Calculated properties

Crystal; Symmetry; System; Functional; Remark; Result
CdZn₇Te₈; Cm, #8; -; DFT (r2SCAN); -; "a-axis length 7.546 Å; unit-cell edge length b 4.357 Å; lattice parameter c 28.68 Å"
Ca₂Cu₃AlGe₄; P4̄m2, #115; neutral N in an interstitial position (Nᵢ), 30-atom simulation cell, with respect to the elemental phases; r2SCAN+D3(BJ)+SOC; doubtful: it includes the strain energy of another functional's geometry; energy of formation 0.91 eV
B₂PSb; R3m, #160; -; DFT (r2SCAN); -; "a-axis length 3.469 Å; lattice parameter c 17.08 Å; crystallographic density D_x 4.880 g cm⁻³; average nearest-neighbor distance ⟨d_NN⟩ 2.033 Å; minimum distance between any two atoms 1.929 Å"
YCd₂SbO₆; R3, #146; Mo at the Sb position (Mo_Sb), 1 out of 4; DFT (PBEsol); -; "net magnetic moment of the simulation cell (spin only) 0.926 μB; max. atomic spin moment m_s 0.504 μB"
Ga₂TeSe; P6₃mc, #186; two-dimensional (2D) nanosheet, 2L; r2SCAN+D3(BJ); doubtful; electron affinity 4.35 eV
Al₃GaSi₂O₁₀; Cm, #8; -; DFT (PBEsol); -; enthalpy of formation -2.74 eV/atom
SrWF5; C2/c; Nb substituting for W, 1 in 4; DFT (PBEsol); -; DOS within ~0.4 eV of E_F 0.809 states/eV per atom
Sc₂Rh₃Sn₂; R3m, #160; Bi at the Sn position (Bi_Sn) (11-fold site), 1 out of 8; hybrid DFT (HSE06); -; ΔE_sub 0.19 eV